DFT results

Crystal	Space group	Functional	Result
monoclinic Ir16Si15P	Cm	r2SCAN meta-GGA	bulk modulus 224 GPa
TbIrGa3	Pm-3m	r2SCAN meta-GGA	energy of formation -0.8 eV per atom